densified a-SiO2, reaction Si-O + NH3 → Si-NH2 + H-O of one molecule with one Si-O bond, at one 1.65 Å bond picked for a low transition state, with the attacked Si bonded to 4 O, and the leaving O to 2 Si at an angle of 123° to the bond, before the molecule comes; r²SCAN+rVV10 (remark: the glass is a bond-switching model); q_Bader(attacked Si) 3.26 e; Bader charge on the leaving O atom -1.62 e